low-density a-InGaZnO₄ model with ρ = 4.75 g·cm⁻³, O atom (bonded to 1 In, 1 Ga and 1 Zn at 1.88 to 2.09 Å), quenched structure 1, no defects by HSE06 on r2SCAN geometries (remark: such values missed their lab check; a learned potential made the glass) => oxygen-17 quadrupolar coupling C_Q 4.69 MHz